## (100)-oriented Sr$_2$Pd$_2$Ga surface [Fdd2], 7.6 Å thick layer
r²SCAN results
work function: 2.98 eV

## V2RhC [R3m], (11-20) surface, 5.7 Å film
PBEsol results
work function: 4.20 eV

## (0001)-oriented La$_2$Y$_3$ surface [R$\bar{3}$m], 14.5 Å thick layer
BEEF-vdW results
work function: 3.51 eV

## Sc2CoGa [Fm-3m], (110) surface, 6.8 Å film
PBEsol+SOC results
remark: not the ground state
work function: 3.80 eV